First-principles data

Calculations on an O atom (bonded to 1 In and 2 Ga; 2.73 Å from the defect) at an O vacancy holding one H (charge +1; as H on metal; the missing O was bonded to 2 Ga and 1 Zn; nearest metals Ga at 1.7 Å, Ga at 1.9 Å, Zn at 2.0 Å, In at 3.2 Å and Zn at 3.4 Å) in amorphous 1:1:2 indium-gallium-zinc oxide with HSE06 on r²SCAN geometries (remark: such values missed their lab check; a learned potential made the glass) yield a quadrupole coupling C_Q of ¹⁷O of 6.49 MHz.